protonolysis channel of the gas-phase RhCl(PF3)2 + (CH3)3CNH2 reaction leading to Rh((CH3)3CNH)(PF3)2 + HCl / ωB97M-V//ωB97X-D3(BJ) (remark: this method missed its lab check on transition metals' reaction enthalpies) / reaction enthalpy at 298 K 76.0 kJ/mol / Gibbs energy of reaction at 100 °C and 1 bar 88.7 kJ/mol / Gibbs energy of reaction at 200 °C and 1 bar 92.6 kJ/mol / Gibbs energy of reaction at 300 °C and 1 bar 96.5 kJ/mol / Gibbs energy of reaction at 400 °C and 1 bar 100.4 kJ/mol